DFT results

Task: estimate the unimolecular rate theory on CCSD(T)//PBE0-D3(BJ) result for gaseous Ni(tmeda)Cl2 (10 Pa in 100 Pa of N2, tmeda: tetramethylethylenediamine) (remark: the same calculation in ωB97M-V missed its lab check on main-group rates; the program warned about an electronic state).
Answer: log10 of an upper bound on the summed rates of all one-step unimolecular decomposition channels in s⁻¹ at 100 °C -17.1, log10 of an upper bound on the summed rates of all one-step unimolecular decomposition channels in s⁻¹ at 200 °C -10.6, log10 of an upper bound on the summed rates of all one-step unimolecular decomposition channels in s⁻¹ at 300 °C -5.9, log10 of an upper bound on the summed rates of all one-step unimolecular decomposition channels in s⁻¹ at 400 °C -2.3 and lower-limit temperature for total one-step unimolecular decomposition at 0.01 s⁻¹ 410 °C

Task: estimate the unimolecular rate theory on CCSD(T)//PBE0-D3(BJ) result for gaseous CH3CH(CH3)NCHCHNC(CH2)CH3 (10 Pa in 100 Pa of N2) (remark: the same calculation in ωB97M-V missed its lab check on main-group rates; faster routes may be missing).
Answer: log10 of an upper bound on the summed rates of all one-step unimolecular decomposition channels in s⁻¹ at 100 °C -23.1, log10 of an upper bound on the summed rates of all one-step unimolecular decomposition channels in s⁻¹ at 200 °C -14.2, log10 of an upper bound on the summed rates of all one-step unimolecular decomposition channels in s⁻¹ at 300 °C -8.4, log10 of an upper bound on the summed rates of all one-step unimolecular decomposition channels in s⁻¹ at 400 °C -4.3 and lower-limit temperature for total one-step unimolecular decomposition at 0.01 s⁻¹ 470 °C

Q: What does unimolecular rate theory on CCSD(T)//PBE0-D3(BJ) give for gaseous Ir(acac)(cod) (10 Pa in 100 Pa of N2, acac: acetylacetonate, cod: 1,5-cyclooctadiene) (remark: the same calculation in ωB97M-V missed its lab check on main-group rates; faster routes may be missing)?
A: The log10 of an upper bound on the summed rates of all one-step unimolecular decomposition channels in s⁻¹ at 100 °C is -22.8, the log10 of an upper bound on the summed rates of all one-step unimolecular decomposition channels in s⁻¹ at 200 °C is -13.4, the log10 of an upper bound on the summed rates of all one-step unimolecular decomposition channels in s⁻¹ at 300 °C is -7.2, the log10 of an upper bound on the summed rates of all one-step unimolecular decomposition channels in s⁻¹ at 400 °C is -2.9 and the lower-limit temperature for total one-step unimolecular decomposition at 0.01 s⁻¹ is 425 °C.

Task: estimate the unimolecular rate theory on PBE0-D3(BJ) result for gaseous HfCl4 (10 Pa in 100 Pa of N2) (remark: the same calculation in ωB97M-V missed its lab check on main-group rates).
Answer: log10 of an upper bound on the summed rates of all one-step unimolecular decomposition channels in s⁻¹ at 100 °C -52.5, log10 of an upper bound on the summed rates of all one-step unimolecular decomposition channels in s⁻¹ at 200 °C -37.8, log10 of an upper bound on the summed rates of all one-step unimolecular decomposition channels in s⁻¹ at 300 °C -28.4 and log10 of an upper bound on the summed rates of all one-step unimolecular decomposition channels in s⁻¹ at 400 °C -21.8

Q: What does unimolecular rate theory on PBE0-D3(BJ) give for gaseous Co(CO)3(NO) (10 Pa in 100 Pa of N2) (remark: the same calculation in ωB97M-V missed its lab check on main-group rates)?
A: The log10 of an upper bound on the summed rates of all one-step unimolecular decomposition channels in s⁻¹ at 100 °C is -2.0, the log10 of an upper bound on the summed rates of all one-step unimolecular decomposition channels in s⁻¹ at 200 °C is 1.3, the log10 of an upper bound on the summed rates of all one-step unimolecular decomposition channels in s⁻¹ at 300 °C is 3.2, the log10 of an upper bound on the summed rates of all one-step unimolecular decomposition channels in s⁻¹ at 400 °C is 4.4 and the lower-limit temperature for total one-step unimolecular decomposition at 0.01 s⁻¹ is 100 °C.

Q: What does unimolecular rate theory on ωB97M(2)//PBE0-D3(BJ) give for gaseous Ni(Me-amd)2 (10 Pa in 100 Pa of N2, Me-amd: N,N'-dimethylacetamidinate) (remark: the same calculation in ωB97M-V missed its lab check on main-group rates; the fastest channel needs a change of spin, so may be far slower)?
A: The log10 of an upper bound on the summed rates of all one-step unimolecular decomposition channels in s⁻¹ at 100 °C is -19.3, the log10 of an upper bound on the summed rates of all one-step unimolecular decomposition channels in s⁻¹ at 200 °C is -10.5, the log10 of an upper bound on the summed rates of all one-step unimolecular decomposition channels in s⁻¹ at 300 °C is -4.7, the log10 of an upper bound on the summed rates of all one-step unimolecular decomposition channels in s⁻¹ at 400 °C is -1.8 and the lower-limit temperature for total one-step unimolecular decomposition at 0.01 s⁻¹ is 390 °C.

Task: estimate the unimolecular rate theory on ωB97M(2)//PBE0-D3(BJ) result for gaseous Ti(CH3)2Cp2 (10 Pa in 100 Pa of N2) (remark: the same calculation in ωB97M-V missed its lab check on main-group rates).
Answer: log10 of an upper bound on the summed rates of all one-step unimolecular decomposition channels in s⁻¹ at 100 °C -4.1, log10 of an upper bound on the summed rates of all one-step unimolecular decomposition channels in s⁻¹ at 200 °C -0.6, log10 of an upper bound on the summed rates of all one-step unimolecular decomposition channels in s⁻¹ at 300 °C 2.1, log10 of an upper bound on the summed rates of all one-step unimolecular decomposition channels in s⁻¹ at 400 °C 4.5 and lower-limit temperature for total one-step unimolecular decomposition at 0.01 s⁻¹ 155 °C

Task: estimate the unimolecular rate theory on r²SCAN-D4//PBE0-D3(BJ) result for gaseous H2O (10 Pa in 100 Pa of N2) (remark: the same calculation in ωB97M-V missed its lab check on main-group rates).
Answer: log10 of an upper bound on the summed rates of all one-step unimolecular decomposition channels in s⁻¹ at 100 °C -58.1, log10 of an upper bound on the summed rates of all one-step unimolecular decomposition channels in s⁻¹ at 200 °C -44.1, log10 of an upper bound on the summed rates of all one-step unimolecular decomposition channels in s⁻¹ at 300 °C -34.9 and log10 of an upper bound on the summed rates of all one-step unimolecular decomposition channels in s⁻¹ at 400 °C -28.5

Task: estimate the unimolecular rate theory on ωB97M(2)//PBE0-D3(BJ) result for gaseous RhF4 (10 Pa in 100 Pa of N2) (remark: the same calculation in ωB97M-V missed its lab check on main-group rates).
Answer: log10 of an upper bound on the summed rates of all one-step unimolecular decomposition channels in s⁻¹ at 100 °C -21.6, log10 of an upper bound on the summed rates of all one-step unimolecular decomposition channels in s⁻¹ at 200 °C -14.2, log10 of an upper bound on the summed rates of all one-step unimolecular decomposition channels in s⁻¹ at 300 °C -9.4, log10 of an upper bound on the summed rates of all one-step unimolecular decomposition channels in s⁻¹ at 400 °C -6.2 and lower-limit temperature for total one-step unimolecular decomposition at 0.01 s⁻¹ 605 °C

Task: estimate the unimolecular rate theory on CCSD(T)//PBE0-D3(BJ) result for gaseous CH3N(CH3)CH2C(CH3)O (10 Pa in 100 Pa of N2) (remark: the same calculation in ωB97M-V missed its lab check on main-group rates; faster routes may be missing).
Answer: log10 of an upper bound on the summed rates of all one-step unimolecular decomposition channels in s⁻¹ at 100 °C -22.3, log10 of an upper bound on the summed rates of all one-step unimolecular decomposition channels in s⁻¹ at 200 °C -13.3, log10 of an upper bound on the summed rates of all one-step unimolecular decomposition channels in s⁻¹ at 300 °C -7.4, log10 of an upper bound on the summed rates of all one-step unimolecular decomposition channels in s⁻¹ at 400 °C -3.3 and lower-limit temperature for total one-step unimolecular decomposition at 0.01 s⁻¹ 440 °C

Q: What does unimolecular rate theory on r²SCAN-D4//PBE0-D3(BJ) give for gaseous SiBr4 (10 Pa in 100 Pa of N2) (remark: the same calculation in ωB97M-V missed its lab check on main-group rates)?
A: The log10 of an upper bound on the summed rates of all one-step unimolecular decomposition channels in s⁻¹ at 100 °C is -32.0, the log10 of an upper bound on the summed rates of all one-step unimolecular decomposition channels in s⁻¹ at 200 °C is -22.1, the log10 of an upper bound on the summed rates of all one-step unimolecular decomposition channels in s⁻¹ at 300 °C is -15.8 and the log10 of an upper bound on the summed rates of all one-step unimolecular decomposition channels in s⁻¹ at 400 °C is -11.4.

Q: What does unimolecular rate theory on ωB97M-V//PBE0-D3(BJ) give for gaseous Ti(CH3)Cl3 (10 Pa in 100 Pa of N2) (remark: this method missed its lab check on main-group rates)?
A: The log10 of an upper bound on the summed rates of all one-step unimolecular decomposition channels in s⁻¹ at 100 °C is -11.1, the log10 of an upper bound on the summed rates of all one-step unimolecular decomposition channels in s⁻¹ at 200 °C is -5.4, the log10 of an upper bound on the summed rates of all one-step unimolecular decomposition channels in s⁻¹ at 300 °C is -1.9, the log10 of an upper bound on the summed rates of all one-step unimolecular decomposition channels in s⁻¹ at 400 °C is 0.3 and the lower-limit temperature for total one-step unimolecular decomposition at 0.01 s⁻¹ is 295 °C.